adsorbate-free Cu(111), S atom (bonded to H and C, and to Cu of the surface) of intact adsorbed PhSH, coverage 1.14 per nm²; RPBE ΔSCF on r2SCAN+rVV10 geometries (remark: its lab check passed, but had no case like this); core-level S 2p3/2 binding energy (from the Fermi level, calibrated to one measured line) 163.95 eV